First-principles data

Measurements on HfO2 (amorphous) find a band gap of 5.7 eV (electron energy loss spectroscopy). Within PBE0@PBE, rutile HfO₂ is found to have a calculated largest Eg near the Fermi energy of 6.669 eV and a calculated occupied-unoccupied gap of 6.669 eV.